- bare amorphous InGaZnO4 substrate, F atom (bonded to C; F-C 1.39 Å) of intact adsorbed hexafluorobutadiene, surface concentration Γ = 0.86 nm⁻²: PBEsol ΔSCF on r2SCAN+rVV10 geometries (remark: its lab check passed, but had no case like this; one small patch, and a learned potential made the glass; a bond of the surface opens) core-level F 1s binding energy (from the vacuum level of the adsorbate-free surface, calibrated to one measured line) 691.46 eV
- baddeleyite-type HfO2, Hf interstitial (Hf_i), total magnetic moment 0 μB for q = 0 and 1 μB for q = -1: DFT-r2SCAN (remark: the host also self-traps holes; such energies were too low in their lab check) vertical emission energy if radiative (hole capture at charge -1) 3.75 eV
- bare Ru(0001) versus methylated amorphous SiO2 (a model of SiOCH), with 2.8 Si-CH3 and 1.4 OH per nm², initial uptake of bis(ethylcyclopentadienyl)ruthenium after the inhibitor trimethoxy(propyl)silane (100 Pa; a full layer wherever it stays), P_prec = 10 Pa: transition-state theory on rev-vdW-DF2//r2SCAN+rVV10 (no better than guessing on published processes) (remark: this method missed its lab check on sticking probabilities; first steps on ideal surfaces, not a film's selectivity; one patch of a glass that a learned potential made; the limits are for a further step that takes 1 s or no time; the slab may have a lower form; this approach missed its lab check on selectivity; uptake on Ru(0001) is rough; uptake on SiOCH may be too high) lower limit of log10 of the uptake rate on Ru(0001) over that on SiOCH (150 °C) 0.5, upper limit of log10 of the uptake rate on Ru(0001) over that on SiOCH (150 °C) 3.4
- WC in amorphous form, melt-quenched, static structure: r2SCAN + Kubo-Greenwood on PBEsol geometries (remark: this method missed its lab check on glasses; some light atoms bonded to each other; a learned potential made the glass) residual resistivity 195 μΩ cm
- gas-phase reaction LaCp3 + HF → LaCp2F + CpH: r2SCAN-D4//PBE0-D3(BJ) (remark: not checked against measurements; the saddle lies below the separated products; the reactants first form a complex; the barrier from the reactants' complex may be much higher) activation enthalpy at 298 K (one step, from separated reactants) -39.2 kJ/mol
- intermetallic Al3Sc [Pm-3m], freestanding 0.71-nm-thick (111)-oriented thin film, 3 layers of atoms, upper face decorated with ordered oxygen adatoms (3.5 nm⁻²), J ∥ [10-1], T = 300 K: DFT-r2SCAN (remark: not checked against measurements) ballistic conductance per width (Fermi level shifted by -0.2 eV) 3.86 G₀/nm, ballistic conductance per width (Fermi level shifted by -0.1 eV) 3.79 G₀/nm, ballistic conductance per width (Fermi level shifted by +0.1 eV) 3.08 G₀/nm, ballistic conductance per width (Fermi level shifted by +0.2 eV) 3.05 G₀/nm
- ZrO2:(Ca,W) in the polar Pca2₁ phase, on 6.25% and 6.25% of cation sites respectively, fully relaxed, single Zr28Ca2W2O64 SQS: r2SCAN+rVV10 density 6.145 g/cm³, effective polar phonon frequency 294 cm-1
- RuO adsorbed on Ru(0001) precovered with 7.9 O per nm², 1.02 nm² cell: RPBE//rev-vdW-DF2 (remark: the same calculation in rev-vdW-DF2 missed its lab check on clean surfaces) formation energy (against Ru(s), H2O(g) and H2(g)) 2.51 eV, change in adsorption energy from the clean surface (positive if weaker) 1.31 eV
- reaction HfOF2(g) + e⁻ → HfF2⁺(g) + O⁻(g) + e⁻: B2GP-PLYP-D3(BJ)//ωB97X-D3(BJ) (remark: not checked against measurements) thermochemical threshold energy at 0 K 13.22 eV
- (Mg, Zr)-codoped w-GaN with Mg on 25% and Zr on 25% of cation sites, cell and ions relaxed to zero stress, one Ga24Mg12Zr12N48 SQS cell, single ferroelectric domain: DFT (LDA) (remark: not checked against measurements) piezoelectric constant e33 3.02 C/m², piezoelectric constant e31 -0.59 C/m², piezoelectric constant e15 -0.30 C/m², piezoelectric constant e31,f of a clamped film -2.84 C/m²
- reaction Mo((CH3)3CN)2(N(CH3)2)2* → Mo((CH3)3CN)2(CH3NCH2)(N(CH3)2)* + H* on Mo/N-terminated β-Mo2N(001): harmonic transition-state theory on RPBE//rev-vdW-DF2 (remark: the program warned about an electronic state) log10 of the forward rate constant in s⁻¹ (200 °C) 3.6, log10 of the forward rate constant in s⁻¹ (300 °C) 5.2, log10 of the forward rate constant in s⁻¹ (400 °C) 6.3, log10 of the backward rate constant in s⁻¹ (300 °C, per site at unit coverages) 5.0, log10 of the reaction probability per collision from the gas (300 °C) -12.2
- layered hexagonal (held flat) AlN with Zn on 8.33% of the cation sites and Zr on 8.33% of the cation sites, stress-free, one quasi-random Al40Zn4Zr4N48 cell: HSE06 on r2SCAN+rVV10 geometries (remark: this method missed its lab check) theoretical band gap (counting any defect levels) 3.2 eV